1. Ca3FeN3 (Cmcm), (001) surface, 5.0 Å film: DFT (PBEsol) near-Fermi-level density of states (DOS, window half-width ≈ 0.2 eV) 0.351 states/eV per atom, spin polarization P close to the Fermi level 40.16 %, maximum local spin moment 1.742 μB
2. Fe3Ni8(110) slab (No. 12), 9.5 Å thin film: r2SCAN meta-GGA near-Fermi-level density of states (DOS, window half-width ≈ 0.2 eV) 0.818 states/eV per atom, spin polarization P close to the Fermi level -68.37 %, maximum local spin moment 3.221 μB
3. Mg2Zn2Al(100) slab (No. 127), 13.2 Å thin film: HSE06 hybrid DFT near-Fermi-level density of states (DOS, window half-width ≈ 0.2 eV) 0.363 states/eV per atom
4. VW8Mo4(10-11) slab (No. 166), 3.8 Å thin film: GAM near-Fermi-level density of states (DOS, window half-width ≈ 0.2 eV) 1.196 states/eV per atom
5. Mg5Ga2(001) slab (No. 15), 6.8 Å thin film: HSE06 hybrid DFT near-Fermi-level density of states (DOS, window half-width ≈ 0.2 eV) 0.289 states/eV per atom
6. Zr2V3Pt(10-10) slab (No. 194), 4.4 Å thin film: DFT (PBEsol) near-Fermi-level density of states (DOS, window half-width ≈ 0.2 eV) 1.645 states/eV per atom
7. Ge3Te4, thin (001)-oriented layer, approximately 12 Å thick: DFT-LDA near-Fermi-level density of states (DOS, window half-width ≈ 0.2 eV) 0.372 states/eV per atom
8. MnCoPtGa, (110) film, about 8 Å thick, with Ni for the outermost Co: r2SCAN meta-GGA near-Fermi-level density of states (DOS, window half-width ≈ 0.2 eV) 0.436 states/eV per atom, spin polarization P close to the Fermi level -8.04 %, maximum local spin moment 4.158 μB